According to DFT (r2SCAN), Fe4CoGa2 (space group R-3m) has an occupation n_3d per Fe atom of 6.8, an occupied Fe 3d band center relative to the Fermi level of -2.55 eV, an occupation n_3d per Co atom of 7.9, an occupied Co 3d band center relative to the Fermi level of -2.30 eV, an occupation n_4s per Ga atom of 1.2 and an occupied Ga 4s band center relative to the Fermi level of -7.56 eV.
At the r2SCAN+rVV10 level, RbTl3Ce2Se6 (space group C2/m, no. 12) shows an occupation n_4p per Rb atom of 6.0, a normalized first moment of the occupied Rb 4p projected density of states about the VBM of -10.52 eV, an occupation n_6s per Tl atom of 1.9, a normalized first moment of the occupied Tl 6s projected density of states about the VBM of -4.62 eV, an occupation n_6p per Tl atom of 1.0 and an occupation n_5d per Ce atom of 2.1.
At the DFT (r2SCAN) level, MgCrB4 (space group P6/mmm, no. 191) shows an occupation n_3d per Cr atom of 4.9, an occupied Cr 3d band center relative to the Fermi level of -3.01 eV, an occupation n_2p per B atom of 2.7 and an occupied B 2p band center relative to the Fermi level of -5.05 eV.
According to r2SCAN+rVV10, Cs6InAs3 (space group P21/m, no. 11) has an occupation n_5p per Cs atom of 5.9, a normalized first moment of the occupied Cs 5p projected density of states about the VBM of -9.74 eV, an occupation n_5s per In atom of 1.1, a normalized first moment of the occupied In 5s projected density of states about the VBM of -5.24 eV, an occupation n_5p per In atom of 1.9 and an occupation n_4s per As atom of 1.7.